First-principles data

Formula & Symmetry & Method & Result \\
\hline
LiAlCr2V2O8 & Cmc21 & r²SCAN+U & density 4.46 g/cm³; energy above competing phases 17 meV/atom \\
tetragonal Ho$_3$PON$_4$ & I4/mcm, #140 & r²SCAN+rVV10 & density 9.59 g/cm³; energy above competing phases -34 meV/atom \\
rhombohedral Ni$_2$Sb & R$\bar{3}$m, #166 & r²SCAN & density 9.02 g/cm³; states at Fermi level 0.582 per eV per atom \\
rhombohedral Fe$_{26}$Pt$_3$ & R$\bar{3}$m, #166 & r²SCAN & density 9.53 g/cm³; energy above competing phases 9 meV/atom; cohesive energy 4.87 eV/atom; states at Fermi level 0.50 per eV per atom \\
tetragonal NaLa$_4$Co$_2$Zn$_2$B$_2$ & I4/mmm, #139 & r²SCAN+rVV10 & density 5.78 g/cm³; energy above competing phases 49 meV/atom; cohesive energy 4.27 eV/atom; states at Fermi level 0.81 per eV per atom \\
tetragonal Cd$_4$PoSe$_3$ & I$\bar{4}$2m, #121 & r²SCAN & density 6.01 g/cm³; energy above competing phases 18 meV/atom; cohesive energy 2.40 eV/atom \\
Ga8Al7Ge2SiAs14 & Cm & r²SCAN & density 4.48 g/cm³; energy above competing phases 38 meV/atom; cohesive energy 3.57 eV/atom; states at Fermi level 0.16 per eV per atom \\
trigonal InGaSbAs & P3m1, #156 & r²SCAN+rVV10 & density 5.59 g/cm³; energy above competing phases 44 meV/atom; cohesive energy 3.16 eV/atom \\